Calculated properties

When monoclinic Y15CoO16(O2)8 (Cm) is calculated with PBE0 (remark: the magnetic order is undecided), the total magnetic moment per atom is 0.08 Bohr magnetons per atom.
We ran r²SCAN on tetragonal MgGa2SiN4 (I-42m) and found that its bulk modulus is 194 GPa.